[RPBE] the CsCl-type RuAl(110) / 7 atomic planes of Ta-terminated rock-salt TaN(111) / CsCl-type RuAl(110) junction, listed from the bottom up, matched at 8:12:8 surface cells, strained by up to 3%, each crystal's close-packed rows turned from the last one's by 7° then 7° (remark: the same calculation in r2SCAN missed its lab check; an idealized interface): adhesion work between TaN and the top RuAl = 4.45 J/m^2
[RPBE] C40 NbSi2(0001) / 7 atomic planes of Ta-terminated rock-salt TaN(111) / C40 NbSi2(0001) junction, stacking sequence from the bottom, 3:7:3 surface-cell match, coherency strain at most 0.6%, relative azimuthal rotation of close-packed rows between neighbours 17° then 17° (remark: the same calculation in r2SCAN missed its lab check; an idealized interface): adhesion work between TaN and the top NbSi2 = 4.05 J/m^2
[RPBE] fcc Ir(111) / δ-Ni2Si(010) junction, written bottom/top, 11:2 surface unit cells matched, mismatch strain up to 2%, each crystal twisted by 1° from the previous one (close-packed rows) (remark: the same calculation in r2SCAN missed its lab check; an idealized interface): work of adhesion between the lower Ir and the upper Ni2Si = 3.47 J/m^2
[rev-vdW-DF2] CsCl-type NiAl(110) / one sheet of 2H-MoS2 / CsCl-type NiAl(110) junction, listed bottom to top, matched 9:12:9 in surface cells, largest strain 1.7%, twist angles 14° then 14° between close-packed rows of neighbouring layers, using the sheet's zigzag rows (remark: the same calculation in r2SCAN missed its lab check; an idealized interface): work of adhesion (between the 2H-MoS2 and the upper NiAl) = 0.64 J/m²
[r2SCAN+rVV10] coincidence interface of Al-terminated θ-CuAl2(001) with TiN(001), domain-matched at 1:4 surface unit cells, 0° twist, TiN carrying strains of 0.3% and 0.3% (remark: the same calculation in r2SCAN missed its lab check; an idealized interface): work of adhesion = 2.11 J/m^2, W_sep for adhesive failure, both faces keeping their interfacial atoms = 2.11 J/m^2
[RPBE] coincidence interface of tetragonal MoSi2(110) with TiN(001), domain-matched at 6:12 surface unit cells, 1.7° twist, TiN carrying strains of 2.7% and -3.8% (remark: the same calculation in r2SCAN missed its lab check; an idealized interface; the partner is strained, as a thick film wouldn't be): work of adhesion = 0.73 J/m^2
[r2SCAN+rVV10] coincidence interface of tetragonal MoSi2(110) with bcc Ta(110), domain matching at 3:7 surface unit cells, 24.7° twist, Ta carrying strains of 1.4% and -3.1% (remark: the same calculation in r2SCAN missed its lab check; an idealized interface): work of adhesion = 4.97 J/m^2
[r2SCAN meta-GGA] L12 Al3Sc(111) / 11 atomic planes of Ta-terminated rock-salt TaN(111) / L12 Al3Sc(111) junction, lowest layer named first, shared in-plane supercell holding 4:13:4 surface cells, peak strain 2.1%, angle between close-packed rows across the lower interface 14°, across the upper 14°, metal on the two sides in twinned orientations (remark: this method missed its lab check; an idealized interface): adhesion work between TaN and the top Al3Sc = 3.61 J/m^2
[DFT (PBEsol)] the MnP-type NiSi(010) / 7 atomic planes of N-terminated rock-salt TiN(111) / MnP-type NiSi(010) junction, listed from the bottom up, matched at 4:15:4 surface cells, strained by up to 3.7%, each crystal's close-packed rows turned from the last one's by 5° then 5° (remark: the same calculation in r2SCAN missed its lab check; an idealized interface): adhesion work between TiN and the top NiSi = 2.99 J/m^2
[r2SCAN meta-GGA] L12 Al3Sc(111) / MnP-type NiSi(010) junction, listed from the bottom up, strained by up to 1.9%, each crystal's close-packed rows turned from the last one's by 14° (remark: this method missed its lab check; an idealized interface): Wad (NiSi on Al3Sc) = 2.67 J/m^2
[RPBE] Rh/Ti/Rh trilayer of fcc Rh(111) and hcp Ti(0001), the Ti being 2 atomic planes thick, lowest layer named first, shared in-plane supercell holding 16:13:16 surface cells, peak strain 1%, angle between close-packed rows across the lower interface 14°, across the upper 14°, metal on the two sides in twinned orientations (remark: the same calculation in r2SCAN missed its lab check; an idealized interface; a lower structure may exist): Ti/upper Rh interface work of adhesion = 4.59 J/m^2
[DFT (PBEsol)] fcc-Cu(111)/C49-ZrSi2(001) interface, written bottom/top, 19:4 surface unit cells matched, mismatch strain up to 2.4%, each crystal twisted by 1° from the previous one (close-packed rows) (remark: the same calculation in r2SCAN missed its lab check; an idealized interface): work of adhesion between the lower Cu and the upper ZrSi2 = 2.55 J/m^2
[RPBE] (111)-oriented fcc Au/fcc Cu bimetallic interface, written bottom/top, 3:4 surface unit cells matched, mismatch strain up to 0.1%, each crystal twisted by 30° from the previous one (close-packed rows) (remark: the same calculation in r2SCAN missed its lab check; an idealized interface): work of adhesion between lower Au and upper Cu = 1.48 J/m^2
[RPBE] two-terminal structure with fcc Ir(111) leads joined by a bcc W(110) film of 2 atomic layers, lowest layer named first, shared in-plane supercell holding 15:14:15 surface cells, peak strain 1.8%, angle between close-packed rows across the lower interface 11°, across the upper 11°, metal on the two sides in twinned orientations (remark: the same calculation in r2SCAN missed its lab check; an idealized interface): W/upper Ir interface work of adhesion = 4.72 J/m^2
[RPBE] coincidence interface of Si-terminated NiSi2(111) with N-terminated TiN(111), domain-matched at 7:12 surface unit cells, 10.9° twist, TiN carrying strains of -2.8% and -2.8% (remark: the same calculation in r2SCAN missed its lab check; an idealized interface; a lower structure may exist; the parted face is only metastable): work of adhesion = 1.58 J/m^2, W_sep for adhesive failure, both faces keeping their interfacial atoms = 1.95 J/m^2
[DFT (PBEsol)] fcc Ir(111) / Pd3Si-terminated Fe2P-type Pd2Si(0001) junction, written bottom/top, 16:3 surface unit cells matched, mismatch strain up to 1.5%, each crystal twisted by 21° from the previous one (close-packed rows) (remark: the same calculation in r2SCAN missed its lab check; an idealized interface): work of adhesion between the lower Ir and the upper Pd2Si = 3.45 J/m^2
[DFT (PBEsol)] two-terminal structure with fcc Cu(111) leads joined by a bcc Ta(110) film of 2 atomic layers, lowest layer named first, shared in-plane supercell holding 14:10:14 surface cells, peak strain 2.1%, angle between close-packed rows across the lower interface 9°, across the upper 9°, metal on the two sides in twinned orientations (remark: the same calculation in r2SCAN missed its lab check; an idealized interface): Ta/upper Cu interface work of adhesion = 3.63 J/m^2
[RPBE] Al/TiN/Al sandwich with fcc (111) metal and a 7-plane, Ti-terminated B1 TiN(111) interlayer, listed from the bottom up, strained by up to 3.7%, close-packed rows parallel, the two leads twinned (remark: the same calculation in r2SCAN missed its lab check; an idealized interface): work of adhesion Wad of the interface between TiN and the top Al layer = 3.63 J/m^2
[RPBE] the bcc W(110) / 11 atomic planes of Ta-terminated rock-salt TaN(111) / bcc W(110) junction, listed from the bottom up, matched at 6:5:6 surface cells, strained by up to 1.3%, each crystal's close-packed rows turned from the last one's by 19° then 19° (remark: the same calculation in r2SCAN missed its lab check; an idealized interface): work of adhesion Wad of the interface between TaN and the top W layer = 4.87 J/m^2
[r2SCAN meta-GGA] fcc Ir(111) / 7 atomic planes of Ta-terminated WC-type TaN(0001) / fcc Ir(111) junction, lowest layer named first, shared in-plane supercell holding 16:13:16 surface cells, peak strain 1.8%, angle between close-packed rows across the lower interface 14°, across the upper 14°, metal on the two sides in twinned orientations (remark: this method missed its lab check; an idealized interface; it has moments that may be an artifact): work of adhesion Wad of the interface between TaN and the top Ir layer = 6.02 J/m^2
[RPBE] fcc Ir(111) / 4 atomic planes of Mo2N (fcc metal with ordered N in half of its octahedral holes)(001) / fcc Ir(111) junction, bottom-to-top order, 17:6:17 commensurate interface supercell (surface cells per layer), max. strain 2.1%, layer-to-layer twist of close-packed rows 4°, then 4°, top and bottom electrodes aligned (remark: the same calculation in r2SCAN missed its lab check; an idealized interface; a layer is distorted or partly rebuilt; a lower structure may exist): work of adhesion Wad of the interface between Mo2N and the top Ir layer = 3.33 J/m^2
[RPBE] L12 Al3Sc(111) / 4 atomic planes of hcp Ti(0001) / L12 Al3Sc(111) junction, bottom to top, 1:4:1 surface-cell matching, strain up to 1%, close-packed rows parallel, leads aligned (remark: the same calculation in r2SCAN missed its lab check; an idealized interface): ideal work of adhesion between the titanium layer and the Al3Sc above it = 2.94 J/m^2
[RPBE] Ir/TiN/Ir sandwich with fcc (111) metal and a 7-plane, N-terminated B1 TiN(111) interlayer, lowest layer named first, shared in-plane supercell holding 16:13:16 surface cells, peak strain 0.5%, angle between close-packed rows across the lower interface 14°, across the upper 14°, metal on the two sides in twinned orientations (remark: the same calculation in r2SCAN missed its lab check; an idealized interface; a lower structure may exist): Wa(TiN on bottom Ir) = 1.11 J/m^2, work of adhesion Wad of the interface between TiN and the top Ir layer = 1.15 J/m^2
[r2SCAN meta-GGA] hcp Ru(0001) / 4 atomic planes of hcp Ti(0001) / fcc Rh(111) junction, stacking sequence from the bottom, 16:13:16 surface-cell match, coherency strain at most 1.2%, relative azimuthal rotation of close-packed rows between neighbours 14° then 14° (remark: this method missed its lab check; an idealized interface): work of adhesion (between the lower Ru and the Ti) = 4.99 J/m², Ti/upper Rh interface work of adhesion = 5.45 J/m^2